Simulation summary

zinc-blende gallium mononitride, element: N, hole: whole / r2SCAN, with a whole hole / N K-edge energy at the first inflection point (full core hole): 400.0 eV / position of the first N K-edge XANES peak (full core hole): 400.8 eV / cross-section σ at the first nitrogen K-edge NEXAFS peak with a full 1s hole: 2.058 Mb / position of the nitrogen K-edge absorption maximum in the full core-hole (FCH) approximation: 402.9 eV